crystal & symmetry & case & theory & remark & result \\
\hline
Mo(C6H6)2 adsorbed on hydroxylated monoclinic HfO2(-111), with 2.3 terminal OH and 2.3 bridging OH per nm² & - & coverage 0.76 per nm², intact & r2SCAN+rVV10 & - & shortest bond from adsorbate C to surface Hf 2.93 Å; largest change in Mo-C bond length on adsorption -0.023 Å; largest change in C-C bond length on adsorption 0.010 Å \\
amorphous InGaZnO4 & - & O atom (of a hydroxyl; neighbours Ga at 1.89 Å (which has 5 O), In at 2.08 Å (5 O); H at 1.013 Å; 1.01 Å from the defect) at interstitial H (charge +1; as a hydroxyl; nearest metals Ga at 2.5 Å, In at 2.6 Å, In at 2.7 Å, In at 2.9 Å and Ga at 2.9 Å) & DFT-r2SCAN & not checked against measurements; a learned potential made the glass; includes a lasting rearrangement of the glass; without the cell's charged background, about 0.2 eV higher per unit of positive charge; with the core hole its sign may differ & initial-state O 1s binding-energy shift (relative to its element's mean in the defect-free film) 0.41 eV; initial-state O 1s binding-energy shift (relative to the same atom without the defect) 0.91 eV \\
hexagonal Ru & P6₃/mmc & C at a vacancy trap site, C next to 5 Ru, including the vacancy's formation, C taken from diamond & PBEsol on rescaled r2SCAN geometries & not checked against measurements & solution energy (without zero-point energy) 3.66 eV \\
quartz (O₂Si) & P3₂21 & Cr(Si) defect, charge -1, spin 3/2, about C2 symmetry, nucleus: Cr with 4 O at 1.83 to 1.85 Å, part of the defect and with the most spin & PBEsol on HSE06 geometries & not checked against measurements & quadrupole coupling eQVzz/h of ⁵³Cr 32.8 MHz \\
(110) face of bare molybdenum & - & ordered monolayer of the carboxylic acid C13H10O2 (R-COOH → RCOO* + ½ H2, R = biphenyl-4-yl), 4.09 molecules per nm², 2 per cell & rev-vdW-DF2 & not checked against measurements; a carboxylate has bent over, and binds through its carbon too & reaction energy per molecule (from the uncoated surface and the gas, negative if favourable) -2.89 eV; reaction energy per area (from the uncoated surface and the gas, negative if favourable) -11.8 eV/nm² \\
Ta3AlC2 & P63/mmc & r2SCAN structure & PBEsol + Boltzmann transport with a constant mean free path & the same calculation in r2SCAN missed its lab check & ordinary weak-field Hall coefficient at 295 K (negative if electron-like) (field along a) 5.88 ×10⁻¹⁰ m³/C; ordinary weak-field Hall coefficient at 295 K (negative if electron-like) (field along c) -61.2 ×10⁻¹⁰ m³/C; ordinary weak-field Hall coefficient at 295 K (negative if electron-like) (averaged over directions) -16.5 ×10⁻¹⁰ m³/C \\
aqueous conversion of [NbO(O2)2(OH)]²⁻ (roughly pentagonal pyramidal, singlet, ligand bound by 4 O) to [Nb(O2)2(OH)3]²⁻ (pentagonal bipyramidal, singlet, ligand bound by 4 O) & - & balanced by liquid water; ligand, in any protonation state: peroxide & r2SCAN-D4/SMD//B3LYP-D4 with no outer waters & not checked against measurements & standard Gibbs energy change at 25 °C 18.6 kJ/mol \\
diamond cubic Si & Fd3̄m & Ga(Si)-N(Si) pair, in its lowest form at each charge & DFT-HSE06 & it may have changed its form & change in formation energy at -2% biaxial strain in the (001) plane in the most favourable orientation (charge 0) -352 meV \\
amorphous InGaZnO_x (In/Ga/Zn molar ratio 3/2/1) & - & In atom (bonded to 5 O; to 6 O without the defect; 2.59 Å from the defect) at an O vacancy (charge +2; the missing O was bonded to 4 In; nearest metals In at 2.4 Å, In at 2.6 Å, In at 2.6 Å, In at 2.7 Å and Ga at 3.8 Å) & LAK on r2SCAN geometries & such values missed their lab check, which had only other elements; a learned potential made the glass & quadrupole coupling C_Q of ¹¹⁵In -314 MHz \\
corundum (Al₂O₃) & - & P(Al) defect, charge +1, spin 1/2, about C3 symmetry, nucleus: O with 3 Al at 1.81 to 1.94 Å, 2.23 Å from the atom with the most spin, mean of 3 alike & PBEsol on HSE06 geometries & this charge is never the stable one & isotropic ¹⁷O hyperfine coupling a -60.2 MHz; axial ¹⁷O hyperfine coupling b (A∥ = a + 2b) -16.6 MHz; quadrupole coupling eQVzz/h of ¹⁷O 2.03 MHz; net spin on the atom (in its Voronoi cell) 0.106 electrons \\
bare TiN(100) against amorphous SiO₂ terminated by 4.1 OH per nm² & - & initial uptake of dicarbonyl(methylcyclopentadienyl)(nitrosyl)molybdenum after the inhibitor acetylacetone (enol) (100 Pa; a full layer wherever it stays), precursor at 10 Pa & transition-state theory on optB88-vdW//r2SCAN+rVV10 (no better than guessing on published processes) & r2SCAN+rVV10 missed its lab check on sticking probabilities; first steps on ideal surfaces, not a film's selectivity; one patch of a glass that a learned potential made; the limits are for a further step that takes 1 s or no time; the slab has a lower form; this approach missed its lab check on selectivity; uptake on TiN(100) may be too low & lower limit of log10 of the uptake rate on TiN(100) over that on SiO2 (150 °C) -47.3; lower limit of log10 of the uptake rate on TiN(100) over that on SiO2 (250 °C) -29.8; lower limit of log10 of the uptake rate on TiN(100) over that on SiO2 (350 °C) -25.4; upper limit of log10 of the uptake rate on TiN(100) over that on SiO2 (150 °C) -10.7; upper limit of log10 of the uptake rate on TiN(100) over that on SiO2 (250 °C) -9.1; upper limit of log10 of the uptake rate on TiN(100) over that on SiO2 (350 °C) -8.0 \\
single gas-phase pair of neutral Ba and Tl atoms & - & lowest electronic state found, spin-unrestricted & scalar-relativistic r2SCAN & - & expectation value of S² (0.9 Å apart) 3.77; expectation value of S² (1 Å apart) 1.76; expectation value of S² (1.1 Å apart) 0.76; expectation value of S² (1.2 Å apart) 0.76; expectation value of S² (1.3 Å apart) 0.76; expectation value of S² (1.4 Å apart) 0.76 \\
ScF3(100) at its fivefold site & - & ligand transfer F* + Hacac → acac* + HF, which hands acac to a top Sc atom (originally bonded to 5 F), 1.62 nm² cell & ωB97M-V//r2SCAN+rVV10 & not checked against measurements & adsorption energy before reaction (negative if bound) -1.94 eV; reaction energy (from the separated reactants to the separated products) -0.97 eV; reaction energy (from the separated reactants to the adsorbed products, before desorption) -1.88 eV; desorption energy of the gaseous product 0.91 eV \\
an adlayer of (CH3)3CN on Mo/Si-terminated tetragonal MoSi2(110) & - & 1.25 nm² cell & r2SCAN+rVV10//rev-vdW-DF2 & not checked against measurements; a forced packing, past saturation & mean formation energy per adsorbate (4.0 per nm², against CH4(g), NH3(g) and H2(g)) 2.63 eV \\
monoclinic ZrO2 & P21/c & N on O's site next to interstitial H, charge +1, spin 1/2, on the O site with 3 Zr at a mean 2.09 Å, about C1 symmetry, nucleus: N with 1 H at 1.03 Å and 3 Zr at 2.21 to 2.37 Å, part of the defect and with the most spin & DFT-HSE06 & this charge is never the stable one & net p spin on the atom (in its PAW sphere) 0.521 electrons \\